First-principles data

Rb2TiI2Cl4 (space group I4/mmm) was studied in r2SCAN+rVV10, where its electron mass (in the ab plane) equals 4.4 m_e and its electron mass (along c) equals 1.8 m_e.
FeDy₆Te₂ (space group P6̄2m, hexagonal) was studied in r2SCAN+rVV10, where its mean Bader basin volume (Dy) equals 22.1 Å³, its mean Bader basin volume (Fe) equals 29.3 Å³ and its mean Bader basin volume (Te) equals 36.9 Å³.
CaRhAu (space group Imma) was studied in r²SCAN, where its elastic constant (C44) equals 61.5 GPa, its elastic constant (C55) equals 65.4 GPa and its elastic constant (C66) equals 41.0 GPa.
Ta₃Te₂Se₄ (space group P3m1, trigonal) was studied in r2SCAN+rVV10, where its density equals 8.30 g/cm³.